Q: What does optB88-vdW//rev-vdW-DF2 give for the reaction RuO(hfac)* → Ru(hfac)* + O* on Ru(0001) (hfac: hexafluoroacetylacetonate) (remark: this method puts whole depositions too far uphill)?
A: The reaction energy (each species adsorbed separately) is -0.27 eV.